DFT results

Within r2SCAN+rVV10, a shorted thin-film capacitor of wurtzite-structured Ga₀.₆₇Sc₀.₃₃N(0001) with Si-terminated CoSi₂(111) as top and bottom electrodes (8 cation planes thick, ordered alloy with zigzag chains of the rarer cation, fluorite-type CoSi2 strained to fit the film, abrupt single-domain model, at the interface that the polarization points toward) (remark: not checked against measurements) is found to have a surface density of contacts between the film's Ga and the electrode's Si of 7.0 per nm², a closest Ga(film)···Si(electrode) contact of 2.52 Å, an interatomic distance averaged over Ga(film)···Si(electrode) contacts of 2.57 Å, a surface density of contacts between the film's Sc and the electrode's Si of 9.4 per nm², a closest Sc(film)···Si(electrode) contact of 2.71 Å and an interatomic distance averaged over Sc(film)···Si(electrode) contacts of 3.08 Å.